First-principles data

When an O atom (bonded to 3 In; 2.91 Å from the defect) at an O vacancy holding one H (charge -1; as H on metal; the missing O was bonded to 3 In and 1 Ga; nearest metals Ga at 1.6 Å, In at 2.2 Å, In at 2.4 Å, In at 2.5 Å and Ga at 3.4 Å) in amorphous In-Ga-Zn oxide (In:Ga:Zn = 2:1:2) is calculated with HSE06 on r²SCAN geometries (remark: such values missed their lab check; a learned potential made the glass; the structure isn't a minimum in HSE06; it may ionize in a larger cell; metals trap two of the electrons, and in HSE06 such forms are almost never as stable as charge +1), the ¹⁷O quadrupolar coupling constant C_Q is 6.32 MHz.
When the etch step (*Si)GeH2(OH) + H2O(g) → *SiH + GeH2(OH)2(g) (H2O breaking the last Ge-Si back bond) on Si(111), with one H on each top Si atom (1.15 nm² cell) is calculated with HSE06-D3(BJ)//r²SCAN+rVV10 with a ωB97M-V cluster correction (remark: not checked against measurements; the reference surface relaxed to a lower form), the E_ads of the reactant (negative if bound) is -0.34 eV, the E(separated products) − E(separated reactants) is 0.16 eV, the ΔE (separated reactants → adsorbed products) is -0.06 eV and the desorption energy of the gas-phase product is 0.22 eV.
We ran GGA-PBEsol on wurtzite Al0.75Sc0.25N with Ga on 16.7% of the cation sites ((0001) film at +1% biaxial strain, one quasi-random Al28Sc12Ga8N48 cell, uniform polarization reversal through the layered hexagonal structure) (remark: not checked against measurements) and found that its switching barrier Eb is 229.4 meV per formula unit and its relative energy of the reversed state (initial state = 0, dopants not redistributed) is 4.0 meV per formula unit.
We ran GGA-PBEsol on a single Mo adatom on monolayer MoS2 under 3% of biaxial tension (remark: the same calculation in r2SCAN+rVV10 missed its lab check on metal adatoms) and found that its Ead, free-atom reference (negative for exothermic adsorption) is -3.546 eV.
When Ti on the Ni site at the (011) twin boundary in MnP-type NiSi (substitutional at the most compressed Ni site, one solute per 0.66 nm²) is calculated with r²SCAN (remark: not checked against measurements), the segregation energy relative to a substitutional site in bulk NiSi (negative = favorable segregation) is 0.27 eV.
We ran HSE on a vacancy of Te beside a vacancy of Te across the layer in free-standing monolayer 2H-WTe2 (remark: such sites, shapes and spins missed their lab check) and found that its total spin moment, charge state 0 is 0.0 Bohr magnetons, its total spin moment, charge state -1 is 1 Bohr magnetons and its total spin moment, charge state -2 is 0.0 Bohr magnetons.
When F occupying the oxygen site in amorphous 1:3:6 In-Ga-Zn oxide (on a threefold-coordinated O site with Ga (1.82, 1.90 Å) and Zn (2.02 Å) neighbors in the pristine host) is calculated with HSE (remark: a learned potential made the glass; not checked against measurements; one site in one model; a lower form of another sort isn't counted), the (+/-) charge transition level below the CBM is -0.53 eV.
We ran r²SCAN on an O atom (bonded to 3 Ga; 3.28 Å from the defect) at an O vacancy holding one H (charge -1; as H on metal; the missing O was bonded to 3 Ga; nearest metals Ga at 1.9 Å, Ga at 1.9 Å, Ga at 2.3 Å, Zn at 3.2 Å and Ga at 3.3 Å) in amorphous gallium zinc oxide with an atomic Ga:Zn ratio of 2:1 (remark: such values missed their lab check; a learned potential made the glass; metals trap two of the electrons, and in HSE06 such forms are almost never as stable as charge +1) and found that its ¹⁷O quadrupolar coupling constant C_Q is 4.33 MHz and its ηQ is 0.65.
When a Si dangling bond (backed by three Si, a centre of the Pb family) near the interface of SiO2 on a Si(110) substrate (0.9 Å into the Si from interface 1, total charge 0, reaction: Si• + H2O → Si-OH + H) is calculated with r²SCAN (remark: one path at one site in one model; the bonds that change differ from those named; the released atom ends up bonded, not free; only H's modes are counted; not checked against measurements), the ΔE_ZPE‡ (forward, H) is -0.211 eV, the ZPE correction to the forward barrier (D) is -0.149 eV, the ZPE(transition state) − ZPE(final state) for hydrogen is -0.107 eV, the ΔZPE‡_rev (D) is -0.076 eV, the ΔZPE of reaction for H is -0.104 eV and the zero-point vibrational energy (ZPVE) correction to the energy of reaction, deuterium case is -0.073 eV.
When TaF4(ads) → TaF3(ads) + F(ads) on Al-terminated Al3Ta(110) is calculated with r²SCAN+rVV10//rev-vdW-DF2 (remark: this method puts whole depositions too far uphill), the reaction energy with each species adsorbed separately is 0.38 eV.
We ran G₀W₀@r²SCAN + r²SCAN relaxation energies on Si on Ca's site in CaF2 (Fm-3m) (remark: a charge may not be stable; an unsure finite-size correction; the host's gap may be too narrow; not converged with the cell's size; not checked against measurements) and found that its (3-/4-) charge transition level above the VBM is 10.86 eV.
We ran optB88-vdW//rev-vdW-DF2 on the dissociation step *CCHCHCHCC → *CCHCHCHC + *C on the (111) facet of Ir (remark: not checked against measurements) and found that its reaction energy with each species adsorbed separately is -0.40 eV.